DD-PBE0 on HSE06 geometries predicts that a vacant N site (Va_N) in gallium nitride (charge 0, spin 1/2, about Cs symmetry, nucleus: Ga with 4 N at 1.94 to 1.95 Å, 3.2 Å from the atom with the most spin) (remark: the isotropic part lacks core polarization) has an isotropic hf interaction constant a of ⁶⁹Ga of 69.1 MHz and a ⁶⁹Ga anisotropic hyperfine parameter b (A∥ = a + 2b) of 4.34 MHz.